Computed values

Y₆CTe₃Se₂ (C2/m, #12) was studied in r2SCAN+rVV10, where its volume equals 25 Å^3/atom.

Ca2BiIrO6 (P21/c) was studied in r2SCAN, where its volume equals 13 Å^3/atom.

Within r2SCAN, Na₄AuTl (Fmmm, #69) is found to have a volume of 26 Å^3/atom.

LaZrAs (I4/mmm, #139) was studied in r2SCAN, where its volume equals 25 Å^3/atom.

MgAs2 (P21/c) was studied in r2SCAN+rVV10, where its volume equals 26 Å^3/atom.

C₁₉H₈AuCl₁₀Tl (P1̄, #2) was studied in r2SCAN+rVV10, where its volume equals 15 Å^3/atom.

RaRuF6 (R-3m) was studied in r2SCAN, where its volume equals 15 Å^3/atom.

Ba2Ti6O11N2 (Cm) was studied in r2SCAN, where its volume equals 13 Å^3/atom.